tetragonal LaAg8In4 (space group I4/mcm, No. 140) / r2SCAN / density: 8.72 g/cm³ / energy above the lowest-energy combination of other phases: 47 meV/atom / cohesive energy of the solid: 2.96 eV per atom / electronic density of states at the Fermi level N(EF): 0.45 per eV per atom
La3BiO4 (space group P4/mmm) / r2SCAN / density: 6.41 g/cm³ / energy above the lowest-energy combination of other phases: 124 meV/atom / cohesive energy of the solid: 6.27 eV per atom / electronic density of states at the Fermi level N(EF): 0.30 per eV per atom
rhombohedral Mg5Pd5Sb (space group R3m, No. 160) / r2SCAN+rVV10 / density: 7.06 g/cm³ / energy above the lowest-energy combination of other phases: 55 meV/atom / cohesive energy of the solid: 3.73 eV per atom / electronic density of states at the Fermi level N(EF): 0.30 per eV per atom
tetragonal MgCd4Te5 (space group I-4m2, No. 119) / r2SCAN+rVV10 / density: 5.37 g/cm³ / energy above the lowest-energy combination of other phases: 1 meV/atom / cohesive energy of the solid: 2.58 eV per atom
orthorhombic Cs3Ga2(AsO4)3 (space group Cmc2_1, No. 36) / r2SCAN / density: 4.17 g/cm³ / energy above the lowest-energy combination of other phases: -5 meV/atom / cohesive energy of the solid: 4.32 eV per atom
orthorhombic GeSi2As3 (space group Cmc2_1, No. 36) / r2SCAN+rVV10 / density: 4.22 g/cm³ / energy above the lowest-energy combination of other phases: 27 meV/atom / cohesive energy of the solid: 3.88 eV per atom
rhombohedral Mg2Zr4Pt4Sn5 (space group R3m, No. 160) / r2SCAN / density: 8.84 g/cm³ / energy above the lowest-energy combination of other phases: 90 meV/atom / cohesive energy of the solid: 5.23 eV per atom
hexagonal Ta2IrAl3 (space group P6_3/mmc, No. 194) / PBEsol / density: 11.63 g/cm³ / energy above the lowest-energy combination of other phases: -48 meV/atom / electronic density of states at the Fermi level N(EF): 0.54 per eV per atom
monoclinic TlSmW2O8 (space group C2/c, No. 15) / r2SCAN+rVV10 / density: 8.71 g/cm³ / energy above the lowest-energy combination of other phases: -37 meV/atom
monoclinic LiMg3B8C8 (space group P2, No. 3) / r2SCAN / density: 2.31 g/cm³ / cohesive energy of the solid: 6.04 eV per atom / electronic density of states at the Fermi level N(EF): 0.209 per eV per atom
cubic Sc2NiIn (space group Fm-3m, No. 225) / PBEsol / density: 5.87 g/cm³ / energy above the lowest-energy combination of other phases: 147 meV/atom / electronic density of states at the Fermi level N(EF): 0.76 per eV per atom
ScSi (space group I41/amd) / r2SCAN / density: 3.36 g/cm³ / energy above the lowest-energy combination of other phases: 31 meV/atom / cohesive energy of the solid: 5.19 eV per atom / electronic density of states at the Fermi level N(EF): 0.64 per eV per atom [experiment: ScSi (CrB type, Cmcm): density 3.36 g/cm³]